Computed values

Formula, Symmetry, Case, Theory, Remark, Result
ordered AuAlSe0.5S1.5, #6, -, HSE06+D3, -, density ρ 5.486 g cm⁻³; mean nearest-neighbour (NN) spacing 2.305 Å; cell parameter a 4.796 Å; cell length b 6.067 Å; unit-cell parameter c 6.484 Å; conventional-cell β 91.56 deg
CoPt2, #71, -, r2SCAN, -, density of states N(E) averaged over approximately E_F ± 0.2 eV 0.709 states/eV per atom; Fermi velocity averaged over the Fermi surface 4.455 10⁵ m/s; spin polarization near the Fermi level -34.72 %; maximum local spin moment 2.191 μB
ZrPdAg2, I4/mmm, -, SevenNet-l3i5 (machine-learned potential), -, second-order elastic constant C44 50.41 GPa; ν_VRH 0.370; longitudinal wave speed c_L in a polycrystal 4.194 km/s; polycrystalline shear wave velocity 1.907 km/s; θ_D from elastic constants 243.6 K
Cs2TlInTe2, #6, "(2,2) superlattice", r2SCAN, -, mean interatomic distance between thallium and its 3 nearest neighbouring atoms 3.199 Å; mean interatomic distance between indium and its 3 nearest neighbouring atoms 3.118 Å
ScInS3, #11, constrained to the ScInSe3 lattice, r2SCAN, -, static k value 11
MgInP, #156, -, N12, -, formation energy -0.1 eV atom⁻¹
ordered InAs0.8Sb0.2, #119, "+2.4% [001] uniaxial strain, lateral dimensions fixed", PBEsol, without LO-TO splitting, ω_max(Γ) 212 cm-1
FePt4, #87, -, HSE06, -, bulk modulus B 238 GPa
KSnH, #40, -1% equibiaxial strain in (001), HSE06, -, cell parameter a 4.616 Å; cell length b 13.01 Å; unit-cell parameter c 5.569 Å; density ρ 3.154 g cm⁻³; mean nearest-neighbour (NN) spacing 2.081 Å; shortest Sn–X distance (X in the first shell) 1.802 Å
CoPt8, I4/mmm, at 15 GPa, PBEsol+SOC, -, density of states N(E) averaged over approximately E_F ± 0.2 eV 1.339 states/eV per atom; maximum local spin moment 1.968 μB; magnitude of the largest atomic orbital magnetic moment 0.042 μB
CuAgCdGeTe4, I-4, -, HSE06, -, volume per atom 31 Å^3/atom
Hg2Cd4S3Se3, #156, -, SevenNet-0 (machine-learned potential), -, volume per atom 28 Å^3/atom
HfPt2Se6, #164, pressurized to 8 GPa, r²SCAN+D3(BJ), -, volume per atom 20 Å^3/atom
La2YScO6, #146, -, WC, -, formation energy -3.6 eV atom⁻¹
Hf2S, #194, -, r2SCAN, -, electrical resistivity at 300 K 45 μΩ·cm
Li2PbF6, #162, -, sX-LDA, -, calculated VBM–CBM gap 6.0 eV